## monoclinic InAuNa2As2 [P2_1/m]
r2SCAN+rVV10 results
bulk elastic modulus: 39 GPa

## orthorhombic Y2Sr2O5 [Pnnm]
DFT (r2SCAN) results
volumetric mass density: 5.25 g cm⁻³
energy relative to the most stable decomposition products: 23 meV/atom
cohesive energy (E_coh): 6.35 eV/atom

## Ba3Re2O9 [R-3m]
hybrid DFT (HSE06) results
computed band gap: 0.96 eV

## monoclinic Al2CoSe4 [P2_1/m]
r2SCAN+rVV10 results
volumetric mass density: 4.51 g cm⁻³
energy relative to the most stable decomposition products: 10 meV/atom
cohesive energy (E_coh): 4.11 eV/atom